Computed values

hexagonal La2O3, Ge substitutional on La paired with an O vacancy defect, charge 0, spin 1/2, on the O site with 4 La at a mean 2.39 Å, about Cs symmetry, nucleus: La with 6 O at 2.36 to 2.56 Å, 3.97 Å from the atom with the most spin, mean of 2 alike; DD-PBE0 on HSE06 geometries (remark: this charge is never the stable one; the isotropic part lacks core polarization); isotropic hyperfine constant a_iso of ¹³⁹La 30.0 MHz; anisotropic ¹³⁹La hyperfine coupling constant b (A∥ = a + 2b) 5.17 MHz